DFT results

[r2SCAN+U] BaMn2O5Sr [P4/mmm, tetragonal]: effective mass of electrons in the (001) plane = 0.73 mₑ
[r2SCAN] GeMgNi2 [P63/mmc, hexagonal]: plasma frequency = 5.81 eV, root mean square (RMS) electron velocity on the Fermi surface = 5.62 ×10⁵ m/s, ρλ = 8.55 ×10⁻¹⁶ Ω m², ħω_p,min = 4.62 eV, maximum plasma frequency = 6.31 eV, product of resistivity and electron mean free path along the most favourable axis = 7.44 ×10⁻¹⁶ Ω m²
[r2SCAN] K2HgO2 [I4/mmm]: average atomic basin volume of potassium from Bader analysis = 20.0 Å^3, average atomic basin volume of mercury from Bader analysis = 30.7 Å^3, average atomic basin volume of oxygen from Bader analysis = 17.7 Å^3
[r2SCAN] Fe2NiSe4 [Cm, monoclinic]: Bader partial charge averaged over Ni sites = 0.64 e, Bader partial charge averaged over Fe sites = 1.05 e, Bader partial charge averaged over Se sites = -0.68 e
[r2SCAN] CaCuY2 [P4/mmm, tetragonal]: hyperbolic bandwidth = 0.00 eV, average interband ε₂ between 800 and 2500 nm = 30
[r2SCAN] As2Ru2Sr [I4/mmm, tetragonal]: unscreened Drude plasma energy = 3.44 eV, minimum unscreened plasma energy over polarizations = 3.28 eV, lowest plasmon energy = 17.71 eV, opaque-surface solar absorptance α_sol = 54 %, visible light transmission (VLT) through a 10 nm film = 30 %, hyperbolic bandwidth = 0.00 eV
[r2SCAN] AuCo2Ta2 [P4/mbm, tetragonal]: total DOS at the Fermi energy calculated with SOC = 0.59 per eV per atom
[r2SCAN] AsNi2Te [P-6m2, hexagonal]: average atomic basin volume of nickel from Bader analysis = 11.6 Å^3, average atomic basin volume of arsenic from Bader analysis = 18.8 Å^3, average atomic basin volume of tellurium from Bader analysis = 22.7 Å^3
[r2SCAN + spin-orbit coupling] Li2O4SrZr [I-42m, tetragonal]: spin splitting of the valence band = 9 meV, conduction-electron spin splitting = 0.00 meV
[r2SCAN] CaSn4 [Cmcm, orthorhombic]: shear modulus of elasticity = 14.8 GPa, Young's modulus = 40.2 GPa, negative ratio of transverse to axial strain = 0.36, density = 6.22 g/cc, inverse volume compressibility = 46.3 GPa, universal anisotropy factor A_U = 0.61
[HSE06] CaCl5K2Na [Cmc21, orthorhombic]: calculated smallest direct gap = 6.42 eV, calculated band gap with SOC = 6.38 eV
[r2SCAN] CaCuRhSr [Amm2, orthorhombic]: hyperbolic bandwidth = 0.00 eV, average interband ε₂ between 800 and 2500 nm = 31